Computed values

r2SCAN+rVV10 run on GaSeCl (Pmn2_1, no. 31), (0 1 0) face finished: surface energy per unit area = 0.11 J m⁻²
r2SCAN run on CaNa3Si8 (P-4m2, no. 115) finished: hyperbolic window width ΔE = 0.00 eV, chroma in the L*a*b* color space = 13, perceptual lightness L* = 65, a* value = 13, colour coordinate b* = 3, lowest principal plasma energy = 2.64 eV
r2SCAN with the gap of HSE06, with independent particles run on YBaRbSe3 (C2/m, no. 12) finished: film extinction coefficient at 193 nm = 1.44, thin-film refractive index (n) at λ = 193 nm = 2.23
TASK run on In2CuAgS4 (I-4, no. 82) finished: computed offset of the lowest direct gap above the band gap from the TASK meta-GGA = 0.00 eV